Calculated properties

HSE06 (partly with r2SCAN force constants) + T-matrix and Boltzmann transport run on diamond-cubic Ge (space group Fd-3m), O on Ge's site, charge -2, O relaxed off the site, like an interstitial beside a vacancy, no free-carrier scattering, 1e20 defects/cm³, 300 K, relaxation-time approximation (remark: the same calculation in r2SCAN missed its lab check on dopants that give free carriers; rough, as its electronic state depends on the k-points; rough, as an atom is too loosely held to be harmonic; rough, as it relaxed to another structure than r2SCAN's; that move may be an artifact of one k-point) finished: vibrational frequency below which modes carry 50% of the phonon heat flux = 0.81 THz, phonon mean free path at 50% cumulative thermal conductivity = 920 nm
r2SCAN + T-matrix and Boltzmann transport run on cubic BAs (space group F-43m), P on B's site, charge +1, 1 unpaired electron, no free-carrier scattering, 1e20 defects/cm³, 300 K, relaxation-time approximation (remark: this method missed its lab check on dopants that give free carriers; leaves out scattering by the defect's spin or reorientation; rough, as its electronic state depends on the k-points) finished: vibrational frequency below which modes carry 50% of the phonon heat flux = 4.7 THz, phonon mean free path at 50% cumulative thermal conductivity = 150 nm
HSE06 (partly with r2SCAN force constants) + T-matrix and Boltzmann transport run on ZnInGaO4 (space group R3m), B-on-Ga substitution, BTE-RTA at 300 K, ordered configuration, neutral defect density 1 × 10^20 cm^-3 (remark: the same calculation in r2SCAN missed its lab check; the real, disordered material conducts heat much less well) finished: vibrational frequency below which modes carry 50% of the phonon heat flux = 1.5 THz, phonon mean free path at 50% cumulative thermal conductivity = 250 nm
r2SCAN + T-matrix and Boltzmann transport run on C (space group Fd-3m), Y at a substitutional site, charge state q = 0, spin S = 1/2, defect density 1×10²⁰ cm⁻³, relaxation time approximation at 300 K (remark: this method missed its lab check; leaves out scattering by the defect's spin or reorientation; rough, as a distortion around the defect is nearly unstable) finished: vibrational frequency below which modes carry 50% of the phonon heat flux = 13 THz, phonon mean free path at 50% cumulative thermal conductivity = 97 nm